GGA-PBEsol run on BaAgSi(11-20) slab (space group P63/mmc), 4.4 Å thick film finished: surface energy = 0.83 J/m²
MS1 run on NiAuAgIn2(11-20) slab (space group P3m1), 8.8 Å thick film (remark: doubtful: it includes the strain energy of another functional's geometry) finished: surface energy = 0.90 J/m²
PET-OMat-S (machine-learned potential) run on Ag9Cu(110) slab (space group Pmmm), 4.6 Å thick film finished: surface energy = 0.73 J/m²
BLYP run on LaIrO4(001) slab (space group P21/c), 11.1 Å thick film (remark: doubtful: it includes the strain energy of another functional's geometry) finished: surface energy = 0.76 J/m²
r2SCAN meta-GGA run on NbSi (space group P213), (001) surface, 7.5 Å film finished: surface energy = 1.98 J/m²
r2SCAN meta-GGA run on Hf2TiCrC4(010) slab (space group C2/m), 6.3 Å thick film (remark: doubtful) finished: surface energy = 3.23 J/m²
GGA-PBEsol run on VSnS4(001) slab (space group P21/c), 12.4 Å thick film finished: surface energy = 0.36 J/m²
GGA-PBEsol run on Cs4RuO4(001) slab (space group I4/m), 11.8 Å thick film (remark: not the ground state) finished: surface energy = 0.19 J/m²
GGA-PBEsol run on In2GaAsSb2 (space group I-4m2), (100) surface, 8.8 Å film finished: surface energy = 0.49 J/m²
GGA-PBEsol run on TiMoTaC3(010) slab (space group C2/m), 9.3 Å thick film finished: surface energy = 3.59 J/m²
BLYP run on MgLaCu2Ga2(11-20) slab (space group P-3m1), 8.5 Å thick film (remark: doubtful: it includes the strain energy of another functional's geometry) finished: surface energy = 0.88 J/m²
r2SCAN+SOC run on Cd5STe4 (space group I-4m2), (100) surface, 9.0 Å film (remark: doubtful: it includes the strain energy of another functional's geometry) finished: surface energy = 0.27 J/m²
GGA-PBEsol run on RbHS (space group P21/m), (010) surface, 5.0 Å film finished: surface energy = 0.19 J/m²
vdW-DF-cx run on Mg4Zn3(0001) slab (space group P63/m), 11.5 Å thick film (remark: doubtful: it includes the strain energy of another functional's geometry) finished: surface energy = 0.80 J/m²
HSE06 hybrid DFT run on CuBiO2(010) slab (space group C2/m), 5.4 Å thick film finished: surface energy = 0.45 J/m²
GGA-PBEsol run on TiSi (space group Cmmm), (010) surface, 8.3 Å film finished: surface energy = 1.39 J/m²
GGA-PBEsol run on Ag8In(100) slab (space group I4/mmm), 13.0 Å thick film finished: surface energy = 1.13 J/m²
optB88-vdW run on Pd7InSb2(100) slab (space group I4/mmm), 6.0 Å thick film (remark: doubtful: it includes the strain energy of another functional's geometry) finished: surface energy = 1.20 J/m²
HSE06 hybrid DFT run on Pt3Al2(0001) slab (space group P63/mmc), 6.5 Å thick film (remark: doubtful: it includes the strain energy of another functional's geometry) finished: surface energy = 1.10 J/m²
HSE06 hybrid DFT run on Mg3SSe2(010) slab (space group Cc), 18.6 Å thick film finished: surface energy = 0.54 J/m²
r2SCAN+rVV10 run on AuCu2Zn(100) slab (space group I-4m2), 9.4 Å thick film finished: surface energy = 1.68 J/m²
r2SCAN meta-GGA run on ordered Ta0.125Nb0.875(100) slab (space group I4/mmm), 11.6 Å thick film finished: surface energy = 2.27 J/m²
r2SCAN meta-GGA run on RbLaSe2 (space group R-3m), (11-20) surface, 4.4 Å film finished: surface energy = 0.48 J/m²
HSE06 hybrid DFT run on PbVAsO6(11-20) slab (space group P312), 5.0 Å thick film finished: surface energy = 0.11 J/m²